Calculated properties

Within r²SCAN, Li4BH10N3 in I2_13, no. 199 (remark: signs depend on the cell's orientation) is found to have an electrooptic constant r41 of 0.11 pm/V.
InP4N7 in Pmn2_1, no. 31 was studied in r²SCAN (remark: signs depend on the cell's orientation), where its electrooptic constant r33 equals -2.50 pm/V, its electrooptic constant r51 equals 1.73 pm/V, its electrooptic constant r13 equals 0.71 pm/V, its electrooptic constant r23 equals -0.33 pm/V and its electrooptic constant r42 equals 0.25 pm/V.
Within r²SCAN, triclinic bikitaite (LiAlSi2O6·H2O) (remark: signs depend on the cell's orientation) is found to have an electrooptic constant r12 of -0.07 pm/V, an electrooptic constant r32 of -0.06 pm/V, an electrooptic constant r43 of -0.05 pm/V, an electrooptic constant r51 of 0.03 pm/V, an electrooptic constant r22 of 0.02 pm/V and an electrooptic constant r13 of 0.00 pm/V.
PtAg3F7 in Cm, no. 8 was studied in r²SCAN (remark: signs depend on the cell's orientation), where its electrooptic constant r31 equals 3.87 pm/V, its electrooptic constant r53 equals 2.93 pm/V, its electrooptic constant r33 equals -2.93 pm/V, its electrooptic constant r51 equals -2.18 pm/V, its electrooptic constant r13 equals -1.60 pm/V and its electrooptic constant r62 equals 1.26 pm/V.
Within r²SCAN, ordered Mg0.125Zn0.875O in Cm, no. 8 (remark: signs depend on the cell's orientation) is found to have an electrooptic constant r33 of 0.11 pm/V, an electrooptic constant r23 of -0.11 pm/V, an electrooptic constant r13 of 0.02 pm/V and an electrooptic constant r51 of 0.01 pm/V.
Within r2SCAN and r2SCAN+rVV10, Au3La3Sb4 in I-43d, no. 220 (remark: signs depend on the cell's orientation) is found to have an electrooptic constant r41 of -0.32 pm/V.
La3AsS6 in Cmc21 was studied in r2SCAN and r2SCAN+rVV10 (remark: signs depend on the cell's orientation), where its electrooptic constant r33 equals 14.3 pm/V, its electrooptic constant r23 equals 1.09 pm/V, its electrooptic constant r51 equals -0.96 pm/V, its electrooptic constant r13 equals -0.59 pm/V and its electrooptic constant r42 equals 0.21 pm/V.
Within r²SCAN, KNO3 in R3m, no. 160 (remark: signs depend on the cell's orientation) is found to have an electrooptic constant r22 of -1.66 pm/V, an electrooptic constant r13 of 0.46 pm/V, an electrooptic constant r33 of 0.46 pm/V and an electrooptic constant r51 of -0.33 pm/V.